First-principles data

[DFT-HSE06] c-BN, Si–vacancy complex (Si_{B}–V_{B}), charge 0, spin 1, about Cs symmetry, nucleus: B with 4 N at 1.53 to 1.58 Å, 1.53 Å from the atom with the most spin, mean of 2 alike: quadrupole coupling eQVzz/h of ¹¹B = 0.32 MHz, field-gradient asymmetry η = 0.80, net spin on the atom (in its Voronoi cell) = -0.006 electrons, net s spin on the atom (in its PAW sphere) = -0.004 electrons, net p spin on the atom (in its PAW sphere) = -0.012 electrons